Calculated properties

According to HSE06, NiPtSn₂ [P3̄m1] (remark: without LO-TO splitting) has a highest optical phonon frequency at Γ of 244 cm⁻¹.

According to r²SCAN, WC-type MoP has an electronic density of states near the Fermi level (within about 0.4 eV) of 0.385 states/eV per atom, a directionally averaged bare plasma frequency of 5.499 eV, a ħω_p,ab of 5.179 eV, a c-axis Drude plasma frequency of 6.089 eV, a directionally averaged resistivity–mean free path product of 11.46 10⁻¹⁶ Ω m² and a ρλ figure of merit for basal-plane transport of 13.08 10⁻¹⁶ Ω m².

According to LDA, VPd₃Cu₂ [P4/mmm] has an E_f of -0.17 eV atom⁻¹.

At the HSE06 level, 27R-SiC shows a wavenumber of the lowest-lying optical phonon at the Brillouin zone centre (negative if imaginary) of 103.0 cm⁻¹.

According to r²SCAN, Sc₄PdAg₃ [P4/mmm] has an E_f of -0.44 eV atom⁻¹.

At the BLYP level, HfCuGa2 [P4/mmm] shows a volume per atom of 16.9 A^3/atom.

According to r²SCAN, Ag3Pt5 [Amm2] (remark: doubtful) has an electronic density of states near the Fermi level (within about 0.2 eV) of 0.676 states/eV per atom.

At the r²SCAN level, W₂Al [I4/mcm] shows a wavenumber of the lowest-lying optical phonon at the Brillouin zone centre (negative if imaginary) of 97.07 cm⁻¹.

According to PBEsol, SrCa₂Te₃ [P3̄m1] (remark: doubtful: it relaxed to a cell whose proportions differ from the given one's by over 8%) has a volume per atom of 32.7 A^3/atom.

According to M06-2X, AuSbO₂ [P2₁/m] has a computed bandgap of 5.06 eV.

At the r²SCAN level, BaInSiF [P4/nmm] shows a density of 5.190 g/cc, an average nearest-neighbor distance ⟨d_NN⟩ of 2.719 angstrom, a length of lattice vector a of 4.438 angstrom, a lattice parameter c of 9.719 angstrom and an average distance from the In site to its 4 nearest neighbors of 2.781 angstrom.

According to r²SCAN, BaCdAg₂Zn [F222] has an electronic density of states near the Fermi level (within about 0.2 eV) of 0.481 states/eV per atom.

At the WC level, InAl3N4 [P3m1] (+1.6% biaxial strain in the (0001) plane) shows a computed smallest direct gap of 1.563 eV.

At the HSE06 level, NaAcSbH [P-6m2] (-1% uniaxial strain along [0001]) shows a computed smallest direct gap of 1.091 eV, an E(ε) − E(0) of 0.648 meV/atom and a uniaxial stress σ (positive in tension) of -0.878 GPa.

According to RPA@r²SCAN, V3Cr [Fm-3m] has a mixing enthalpy (reference states: V and Cr, both in space group Im3̄m) of -47.81 meV/atom.

At the PBEsol level, K₂BaSnI₆ [R3] (uniaxial [112̄0] strain of +1.6%, laterally clamped) shows a wavenumber of the lowest-lying optical phonon at the Brillouin zone centre (negative if imaginary) of 27.01 cm⁻¹.

At the MACE-MPA-0 (machine-learned potential) level, Ti₂Cu [Fmmm] shows a highest Γ-point phonon frequency of the simulation cell of 283.8 cm⁻¹.

According to r²SCAN, BaSr₄N₂S₂ [C2/m] has a wavenumber of the lowest-lying optical phonon at the Brillouin zone centre (negative if imaginary) of 39.28 cm⁻¹.

At the r²SCAN+rVV10 level, MgRuGa [Pmmm] shows a volume per atom of 17.9 A^3/atom.

According to SevenNet-0 (machine-learned potential), W₂NbB₂ [P4/mbm] has a volume per atom of 12.1 A^3/atom.

At the PBEsol level, YSc₂InN₄ [Pmmm] shows a wavenumber of the lowest-lying optical phonon at the Brillouin zone centre (negative if imaginary) of 102.7 cm⁻¹.

At the PBEsol level, BeCd2Se3 [P3m1] shows a Debye temperature from elastic constants of 215.6 K.

At the AK13 level, CsHO [Cmc2₁] ((001) biaxial strain, ε = -3%) shows an ε_∞ (isotropic average) of 2.558 and an isotropically averaged refractive index n(λ → ∞) of 1.599.

According to LDA, NbSnS2Se2 [P-3m1] (-1.2% biaxial strain in the (0001) plane) has an electronic density of states near the Fermi level (within about 0.2 eV) of 0.335 states/eV per atom, an E(ε) − E(0) of 3.271 meV/atom and a half-trace of the in-plane stress tensor (compression negative) of -2.031 GPa.